Computed values

Formula & Symmetry & Theory & Cell volume per atom [Å³/atom] \\
\hline
InSb3Se6 & P21/m & r2SCAN+rVV10 & 27.9 \\
ordered BeSiAs1.5P0.5 & C2, #5 & r2SCAN meta-GGA & 18.3 \\
Sr6ZrSe8 & Fm-3m & r2SCAN+rVV10 & 31.2 \\
Bi10Se3 & R-3m, #166 & r2SCAN+rVV10 & 33.0 \\